The reaction Ru(dmbd)(CO)3 → Ru(dmbd)(CO)2* + CO (Ru(dmbd)(CO)3 = tricarbonyl(2,3-dimethylbutadiene)ruthenium) at a full inhibitor layer of (dimethylamino)trimethylsilane (bound by SiMe3(NMe2) + H* → SiC3H9* + C2H7N; 0.7 per nm²) on methylated a-SiO2 (SiOCH model) with 2.8 Si-CH3 and 1.4 OH per nm² (1.45 nm² slab cell, gas phase at 10 Pa) was studied in transition-state theory on HSE06-D3(BJ)//r2SCAN+rVV10 (remark: not checked against measurements; from a constrained structure, not a true saddle; one patch of a glass that a learned potential made; the slab may have a lower form; with estimated vibrations), where its Arrhenius activation energy of the reaction from the adsorbed state (250 °C) equals 1.90 eV, its log10 of the rate constant of the reaction from the adsorbed state in s⁻¹ (250 °C) equals -5.3 and its log10 of the reaction probability per collision (250 °C) equals -18.6.